compound & symmetry & functional & energy of formation [eV per atom] \\
\hline
HoMn4Al8 & I4/mmm & r²SCAN & -0.4 \\
Ba3Sr5Cu4Co4O24 & Cm & r2SCAN+U & -1.7 \\